First-principles data

| formula | space group | system | method | remark | electron affinity [eV] | measured |
|---|---|---|---|---|---|---|
| ZnSiO3 | C2/m | (001) surface, 11.0 Å film | HSE06@PBE | - | 4.27 | - |
| 15R-zinc monosulfide (11-20) | - | 7.6 Å film | LDA | - | 3.64 | ZnS (phase not stated): electron affinity = 3.82 eV (300 K) |
| zinc blende copper monobromide (110) | - | 7.9 Å film | PW91 | doubtful: the cells may differ in a second way, such as a distortion that only some of them made, so their differences needn't come from the stated change | 3.78 | - |
| rhombohedral GaInSeTe | R3m, rhombohedral | sheet, 3 layers | PBE+D3(BJ) | doubtful | 3.78 | - |
| chalcopyrite magnesium silicon nitride (110) | I-42d, tetragonal | 8.2 Å film | PBE | - | 2.83 | - |
| monoclinic AlGaO3 (100) | C2/m, monoclinic | 17.5 Å film | PBEsol | - | 3.70 | - |
| orthorhombic titanium orthosilicate (TiSiO4) | Cmmm, orthorhombic | (100) facet, 12.6 Å film | PBE | - | 6.16 | - |
| strontianite (strontium carbonate) | - | (010) facet, 10.3 Å film | PBE+D3 | - | 2.38 | - |